Calculated properties

| formula | space group | method | result |
|---|---|---|---|
| Ge2 Pd1 Sc2 | P4/mbm, no. 127 | DFT-r2SCAN | mean Bader basin volume (Sc) 11.7 Å³; mean Bader basin volume (Pd) 23.1 Å³; mean Bader basin volume (Ge) 21.4 Å³ |
| Au14 Cu1 Pd1 | P4/mmm, no. 123 | DFT-r2SCAN | mean Bader basin volume (Pd) 15.2 Å³; mean Bader basin volume (Cu) 11.6 Å³; mean Bader basin volume (Au) 17.6 Å³ |
| Na3POS3 (sodium trithiophosphate) | Cmc2_1, no. 36 | DFT-r2SCAN | mean Bader basin volume (Na) 9.5 Å³; mean Bader basin volume (P) 8.0 Å³; mean Bader basin volume (O) 17.9 Å³; mean Bader basin volume (S) 35.9 Å³ |
| Ba3 Mg7 Zn4 | C2/m, no. 12 | DFT-r2SCAN | mean Bader basin volume (Ba) 30.2 Å³; mean Bader basin volume (Mg) 16.2 Å³; mean Bader basin volume (Zn) 43.5 Å³ |
| Np1 O5 U1 | C2/c, no. 15 | r2SCAN+U | mean Bader basin volume (U) 16.0 Å³; mean Bader basin volume (Np) 15.7 Å³; mean Bader basin volume (O) 16.2 Å³ |
| Cu1 Ga3 In1 | P2_1/m, no. 11 | DFT-r2SCAN | mean Bader basin volume (Cu) 14.6 Å³; mean Bader basin volume (In) 22.0 Å³; mean Bader basin volume (Ga) 17.4 Å³ |
| Ir4GaAl3 | P4/mmm | DFT-r2SCAN | mean Bader basin volume (Ir) 21.5 Å³; mean Bader basin volume (Ga) 9.6 Å³; mean Bader basin volume (Al) 4.1 Å³ |
| BaSrAs2 | P-62m | r2SCAN+rVV10 | mean Bader basin volume (Ba) 29.1 Å³; mean Bader basin volume (Sr) 22.6 Å³; mean Bader basin volume (As) 40.7 Å³ |
| Ag4 Al1 F7 | C2/m, no. 12 | DFT-r2SCAN | mean Bader basin volume (Ag) 18.8 Å³; mean Bader basin volume (Al) 3.0 Å³; mean Bader basin volume (F) 12.7 Å³ |
| Cu3Si (tricopper silicide) | Pm-3n, no. 223 | DFT-r2SCAN | mean Bader basin volume (Cu) 11.2 Å³; mean Bader basin volume (Si) 13.7 Å³ |
| Ga1 Mn3 Ru4 | Pmmm, no. 47 | DFT-r2SCAN | mean Bader basin volume (Mn) 10.0 Å³; mean Bader basin volume (Ru) 16.5 Å³; mean Bader basin volume (Ga) 11.3 Å³ |
| Ca1 Rh4 Th1 | F-43m, no. 216 | DFT-r2SCAN | mean Bader basin volume (Ca) 12.1 Å³; mean Bader basin volume (Th) 21.3 Å³; mean Bader basin volume (Rh) 18.6 Å³ |
| Al2 Au10 La1 | Fmmm, no. 69 | DFT-r2SCAN | mean Bader basin volume (La) 20.9 Å³; mean Bader basin volume (Au) 21.4 Å³; mean Bader basin volume (Al) 5.8 Å³ |
| Ag2 Ca1 Zn2 | I4/mmm, no. 139 | DFT-r2SCAN | mean Bader basin volume (Ca) 15.0 Å³; mean Bader basin volume (Ag) 24.4 Å³; mean Bader basin volume (Zn) 18.6 Å³ |
| La4 Si1 Sn2 | C2/m, no. 12 | DFT-r2SCAN | mean Bader basin volume (La) 27.2 Å³; mean Bader basin volume (Sn) 41.1 Å³; mean Bader basin volume (Si) 35.0 Å³ |
| Ga1 In1 Ti6 | Pm-3, no. 200 | DFT-r2SCAN | mean Bader basin volume (Ti) 14.4 Å³; mean Bader basin volume (In) 26.6 Å³; mean Bader basin volume (Ga) 24.2 Å³ |